Simulation summary

Formula; Symmetry; System; Functional; Remark; Result
the Si adatom on Os/Si-terminated CsCl-type OsSi(110); -; ideal cut; PBEsol; "not checked against measurements; this ideal face wouldn't be stable in equilibrium"; effective formation energy (stoichiometric bulk reference, 300 °C) 0.30 eV
Ni₅Al₃; Cmmm; V_Ni, a < b setting; RPBE; the same calculation in r2SCAN missed its lab check on diffusion in compounds; effective formation energy at 300 °C and exact stoichiometry 0.94 eV
trinickel silicide (Ni₃Si); Pm-3m; V_Ni; PBEsol; the same calculation in r2SCAN missed its lab check on diffusion in compounds; effective formation energy at 300 °C and exact stoichiometry 1.58 eV
La adatom on the La-terminated C15 Al₂La(100) surface; -; bulk-terminated, minimum-surface-energy termination; RPBE; "not checked against measurements; its lowest form is La on Al's site plus Al adatom; uses lower magnetic states in which it wasn't relaxed; this ideal face wouldn't be stable in equilibrium"; effective formation energy (stoichiometric bulk reference, 300 °C) 0.40 eV
Al vacancy on the Al/Li-terminated (110) surface of L1_2 Al₃Li; -; outermost atoms shifted to the lowest-energy configuration found without enlarging the as-cut cell; RPBE; "not checked against measurements; this form of the face wouldn't be stable in equilibrium"; effective formation energy (stoichiometric bulk reference, 300 °C) 0.13 eV
aluminum adatom on the aluminum-terminated (110) face of D0_22-type Al₃Nb; -; bulk-terminated, minimum-surface-energy termination; PBEsol; not checked against measurements; effective formation energy (stoichiometric bulk reference, 300 °C) 0.60 eV
Ca adatom on the Ca-terminated C15 Al₂Ca(111) surface; -; outermost atoms shifted to the lowest-energy configuration found without enlarging the as-cut cell; PBEsol; "not checked against measurements; this form of the face wouldn't be stable in equilibrium"; effective formation energy (stoichiometric bulk reference, 300 °C) 1.17 eV
Nb atom adsorbed on Nb–Si-terminated C40-NbSi₂(11-20); -; bulk-terminated, minimum-surface-energy termination; RPBE; "not checked against measurements; this ideal face wouldn't be stable in equilibrium"; effective formation energy (stoichiometric bulk reference, 300 °C) 1.24 eV
Cu vacancy on Al/Cu-terminated D513 Cu2Al3(11-20); -; ideal truncation of the bulk crystal; r2SCAN; "not checked against measurements; this ideal face wouldn't be stable in equilibrium"; effective formation energy (stoichiometric bulk reference, 300 °C) 0.48 eV
Al3Lu; Pm-3m; interstitial Al; PBEsol; not checked against measurements; effective formation energy at 300 °C and exact stoichiometry 2.12 eV
Al vacancy on the Al-terminated (110) surface of C2/m CuAl; -; ideally truncated crystal, lowest-energy surface termination, cell angle beta of 125 degrees; PBEsol; "not checked against measurements; a lower form of the defect may exist; this ideal face wouldn't be stable in equilibrium"; effective formation energy (stoichiometric bulk reference, 300 °C) 0.23 eV
RuAl; Pm-3m; Ru-Al divacancy; r2SCAN; "this method missed its lab check on diffusion in compounds; its lowest form is 2 × Ru vacancy plus Ru on Al's site; uses lower magnetic states in which it wasn't relaxed"; effective formation energy at 300 °C and exact stoichiometry 3.69 eV
the Mo vacancy on Mo/Si-terminated A15 Mo3Si(211); -; ideal cut, lowest-energy termination; r2SCAN; "not checked against measurements; this ideal face wouldn't be stable in equilibrium"; effective formation energy (stoichiometric bulk reference, 300 °C) 0.56 eV
Al surface vacancy on CsCl-structured NiAl(111) with Al termination; -; bulk-terminated, minimum-surface-energy termination; RPBE; "not checked against measurements; this ideal face wouldn't be stable in equilibrium"; effective formation energy (stoichiometric bulk reference, 300 °C) 0.28 eV
vanadium trialuminide (Al₃V); I4/mmm; substitutional Al on the V sublattice paired with a single V vacancy, TiAl3 prototype, Pearson symbol tI8; RPBE; "the same calculation in r2SCAN missed its lab check on diffusion in compounds; uses lower magnetic states in which it wasn't relaxed"; effective formation energy at 300 °C and exact stoichiometry 2.93 eV
surface V_Si on Ti₅Si₃(10-10) (Mn₅Si₃ prototype, Si/Ti termination); -; bulk-terminated, minimum-surface-energy termination; RPBE; "not checked against measurements; uses lower magnetic states in which it wasn't relaxed"; effective formation energy (stoichiometric bulk reference, 300 °C) 0.60 eV